Simulation summary

an antiparallel bilayer of CdI2 in AbC AcB stacking, sites lettered from the bottom, anions in capitals | rev-vdW-DF2 with spin-orbit coupling (remark: not checked against measurements) | valence-band maximum (VBM) at Γ vs. vacuum above the slab -6.052 eV | layer 1 contribution to the VBM (layers counted from the bottom) 57 % | layer 2 contribution to the VBM (layers counted from the bottom) 43 % | CBM energy at the M point referenced to the top-surface vacuum level -4.152 eV | fraction of the CBM state localized on layer 1 from the bottom 38 % | fraction of the CBM state localized on layer 2 from the bottom 62 %
AbbA-BccB-CbbC-AccA-stacked 4-layer GaS, site order: bottom to top, uppercase = anion | rev-vdW-DF2 (remark: not checked against measurements) | valence band maximum with respect to the top-surface vacuum level -5.905 eV | conduction-band minimum (CBM) measured from the upper-surface vacuum level -4.164 eV
monolayer boron phosphide on a polar monolayer of α-In2Se3-type Ga2Se3, 2×2 on √3×√3 cells, rotated by 30°, the polar layer strained to fit, the polar layer's dipole towards boron phosphide, which lies on its fourfold side | rev-vdW-DF2 (remark: not checked against measurements) | valence band maximum with respect to the top-surface vacuum level -4.708 eV | conduction-band minimum (CBM) measured from the upper-surface vacuum level -4.418 eV
AbbA CbA-stacked SnSSe/GaSe heterobilayer with SnSSe on top (Se-Sn-S from the bottom), anion positions in capital letters, lowest plane first, strained to remove the lattice mismatch | rev-vdW-DF2 (remark: not checked against measurements) | valence band maximum with respect to the top-surface vacuum level -6.268 eV | conduction-band minimum (CBM) measured from the upper-surface vacuum level -5.665 eV